First-principles data

PBEsol ΔSCF on r2SCAN+rVV10 geometries predicts that a surface Co atom (bonded to 9 Co, and to Br and Hf of the adsorbate; 0.1 Å above the adsorbate-free surface's top heavy atom; one of 2 alike) beside intact adsorbed HfBr4 on bare Co(0001) surface (1.19 nm⁻² coverage) (remark: its lab check passed, but had no case like this; its calibration, in a metal, may not carry over; about the mean of a spin-split line) has a Co 2p3/2 binding energy (referenced to the Fermi level, calibrated to one measured line) of 778.18 eV.